{"compound": "(010)-oriented orthorhombic BeZnTe2 surface", "space_group": "Pmn21", "system": "BeTe termination above BeTe, from the bulk band edges", "method": "r²SCAN+rVV10", "valence band maximum below the vacuum level [eV]": 5.29}
{"compound": "cubic ZnMg3Se4", "space_group": "P-43m", "system": "neutral Se vacancy (V(Se)), Se-rich limit", "method": "r²SCAN+rVV10", "formation energy [eV]": 4.31}
{"compound": "monoclinic tetraboron carbide", "space_group": "Cm", "system": "substitutional O impurity at the C site (O(C)), site at 0.57 0 0.92, multiplicity 2, Wyckoff letter a", "method": "DFT-HSE06", "(2+/0) CTL above the VBM [eV]": 0.14, "(2+/0) CTL below the CBM [eV]": 3.65}
{"compound": "Ca3Ge2As4", "space_group": "P21/c", "system": "S on As's site, site 4e at 0.0 0.56 0.75", "method": "DFT-HSE06", "(+/-) CTL above the VBM [eV]": 1.04, "(+/-) CTL below the CBM [eV]": 0.18}
{"compound": "CuAu-I ordered InGaAs2", "space_group": "P-4m2", "system": "Si on Ga's site next to Te on As's site, an ordered alloy", "method": "DFT-HSE06", "net magnetic moment of the defect with charge +2 [μ_B]": 0}
{"compound": "(001)-oriented orthorhombic YAsTe surface", "space_group": "Pnma", "system": "Y termination above Te, from the bulk band edges", "method": "r²SCAN+rVV10", "conduction band minimum below the vacuum level [eV]": 4.05}
{"compound": "open-framework elemental silicon (Si24)", "system": "(011) facet, Si termination above Si and Si", "experimental value": "Si (diamond, Fd-3m): work function 4.8 eV (300 K)", "method": "DFT-r2SCAN", "work function Φ [eV]": 4.84}
{"compound": "(001)-oriented orthorhombic cesium tetrathiotungstate surface", "space_group": "Pnma", "system": "Cs termination above 2 S", "method": "r²SCAN+rVV10", "scalar surface stress ½ Tr f (positive if tensile) [N/m]": 0.1}